DFT results

* SnZrS2Se2 [P-3m1], Sb_Sn, substitution level 1/4: r2SCAN+rVV10 (remark: doubtful: the moment doesn't fit the electron count, so bands are partly filled on this k-mesh) net spin magnetization integrated over the cell 0.556 Bohr magnetons, largest atomic spin magnetic moment 0.090 Bohr magnetons
* W3Mg6O14N [P1], distant pair: r2SCAN+D3(BJ) net spin magnetization integrated over the cell 2 Bohr magnetons, largest atomic spin magnetic moment 0.676 Bohr magnetons
* Ge3Zr2TiO9 [P3], B_Ge (site 2 of 3), substitution level 1/9: r2SCAN+rVV10 net spin magnetization integrated over the cell 1 Bohr magnetons, largest atomic spin magnetic moment 0.224 Bohr magnetons
* BiAgSBr2 [Cmcm], neutral Bi_Ag, 30-atom simulation cell: HSE06+D3(BJ) (remark: doubtful) net spin magnetization integrated over the cell 0.500 Bohr magnetons, largest atomic spin magnetic moment 0.171 Bohr magnetons
* trirutile Ta2NiO6, Sc_Ni, substitution level 1/4: r²SCAN net spin magnetization integrated over the cell 5 Bohr magnetons, largest atomic spin magnetic moment 1.534 Bohr magnetons
* chalcopyrite CuBS2, Br_S, substitution level 1/16: r²SCAN net spin magnetization integrated over the cell 1 Bohr magnetons, largest atomic spin magnetic moment 0.194 Bohr magnetons
* V2CaO5 [Pmmn], Fe_Ca, substitution level 1/4: r²SCAN (remark: not the ground state) net spin magnetization integrated over the cell 12 Bohr magnetons, largest atomic spin magnetic moment 3.628 Bohr magnetons
* BeO [F-43m], Cl substituting for O, 1 in 27: SCAN+rVV10 (remark: doubtful) net spin magnetization integrated over the cell 0.407 Bohr magnetons, largest atomic spin magnetic moment 0.011 Bohr magnetons
* TlCs4Cl5 [I4], neutral Tl_i, 40-atom simulation cell: r2SCAN+D4 net spin magnetization integrated over the cell 1 Bohr magnetons, largest atomic spin magnetic moment 0.186 Bohr magnetons
* AlN [R3m], C_N (site 2 of 5), substitution level 1/35: PBEsol+SOC net spin magnetization integrated over the cell 1.01 Bohr magnetons, largest atomic spin magnetic moment 0.277 Bohr magnetons, magnitude of the largest atomic orbital magnetic moment 0.000 Bohr magnetons
* ordered Ga0.75Al0.25N [R3m], neutral V_Ga (site 3 of 3), 32-atom simulation cell: revTPSS net spin magnetization integrated over the cell 3 Bohr magnetons, largest atomic spin magnetic moment 0.518 Bohr magnetons
* CoAu2AgIn [P3m1], Ru substituting for Co, 1 in 6: r²SCAN (remark: doubtful) net spin magnetization integrated over the cell 10.11 Bohr magnetons
* NbCrBa2O6 [Fm-3m], neutral V_O, 40-atom simulation cell: r2SCAN+rVV10 (remark: not the ground state) net spin magnetization integrated over the cell 12 Bohr magnetons, largest atomic spin magnetic moment 2.896 Bohr magnetons
* BaMgO2 [P3121], neutral Ba vacancy, 36-atom cell: WC net spin magnetization integrated over the cell 2 Bohr magnetons, largest atomic spin magnetic moment 0.270 Bohr magnetons
* GaS [R-3m], Ti substituting for Ga, 12.5% Ti: HLE17 net spin magnetization integrated over the cell 1 Bohr magnetons, largest atomic spin magnetic moment 0.989 Bohr magnetons
* V2BaF6 [P-31m], neutral H_i, 27-atom simulation cell: r2SCAN+D3(BJ)-ATM (remark: not the ground state) net spin magnetization integrated over the cell 17 Bohr magnetons, largest atomic spin magnetic moment 2.328 Bohr magnetons